First-principles data

hybrid DFT (HSE06) gives orthorhombic Sc2HfTe4 (scandium hafnium telluride) (No. 65) (remark: without LO-TO splitting) a maximum zone-center phonon frequency (no LO-TO splitting) of 235 1/cm.
HISS+SOC predicts that monoclinic LaGaSe2 (lanthanum gallium selenide) (No. 4) (at 4 gigapascals) has a theoretical VBM–CBM gap of 1.25 eV.
DFT (LDA) gives tetragonal LaPdGe2Si (No. 107) (+2% (100) biaxial strain) a theoretical VBM–CBM gap of 0.00 eV.
PET-MAD-S 1.6 (machine-learned potential) gives WIn2PO8 (Cmmm) a bulk modulus of 221 GPa.
DFT (PBEsol) predicts that rock-salt TiC (No. 225) (+2% [111] uniaxial strain) has a lowest q = 0 optical phonon frequency ν_opt (minus sign if imaginary) of 522.0 1/cm.
hybrid DFT (HSE06) predicts that trigonal SnSi5 (tin silicide) (No. 156) (+3% biaxial strain parallel to (0001), zero out-of-plane strain) has a theoretical min. direct gap of 0.853 eV, an elastic strain energy of 24.29 meV/atom and an average in-plane stress (tensile positive) of 5.486 GPa.
DFT (r2SCAN) predicts that trigonal GaAlAsSb (No. 156) (remark: doubtful: the pseudopotential, basis or grid may have caused an error) has a lowest q = 0 optical phonon frequency ν_opt (minus sign if imaginary) of 53.25 1/cm.
DFT (PBEsol) predicts that Mn2Fe4Al3In3 (I4/mmm) has a mass density of 7.491 g/cm^3, a lattice parameter a of 3.944 Å, an average distance d_avg from Al to the 8 nearest atoms of 2.672 Å and an average distance d_avg from In to the 8 nearest atoms of 2.671 Å.
PET-MAD-S 1.6 (machine-learned potential) gives Sr2SnPbSi (Pm) a ΔHf of -0.50 eV atom⁻¹.
PET-OMAD-S (machine-learned potential) predicts that tetragonal Ag2CuTaTe4 (silver copper tantalum telluride) (No. 111) has a lowest q = 0 optical phonon frequency ν_opt (minus sign if imaginary) of 39.27 1/cm, an isotropic average of the lattice thermal conductivity tensor at 300 K of 1.882 W m⁻¹ K⁻¹, a lattice contribution to the thermal conductivity normal to the c axis at 300 K of 1.748 W m⁻¹ K⁻¹, a c-axis lattice thermal conductivity at 300 K of 2.148 W m⁻¹ K⁻¹ and a Tr(κL)/3 at 300 K with zero isotopic mass variance of 1.889 W m⁻¹ K⁻¹.
HSE06+D3(BJ) gives La2IrNi (R3m) a theoretical VBM–CBM gap of 0.00 eV.
PET-OMat-S (machine-learned potential) predicts that monoclinic Hf4NbMoC6 (hafnium niobium molybdenum carbide) (No. 12) has a lowest q = 0 optical phonon frequency ν_opt (minus sign if imaginary) of 97.67 1/cm.
DFT (r2SCAN) gives tetragonal W-Hg compound W8Hg (No. 139) a lowest q = 0 optical phonon frequency ν_opt (minus sign if imaginary) of 64.47 1/cm.
DFT (LDA) gives rhombohedral Sc2SSe2 (No. 166) (remark: without LO-TO splitting) a maximum zone-center phonon frequency (no LO-TO splitting) of 323 1/cm.
DFT (r2SCAN) predicts that rhombohedral NaLi2BiBr6 (sodium lithium bismuth bromide) (No. 148) (+0.75% (0001) biaxial strain) has a static dielectric constant κ of 11.8.
DFT (PBEsol) gives trigonal Ba5Ta4O15 (barium tantalum oxide) (No. 164) (+3% biaxial strain parallel to (0001), zero out-of-plane strain) an elastic strain energy of 24.32 meV/atom and an average in-plane stress (tensile positive) of 8.565 GPa.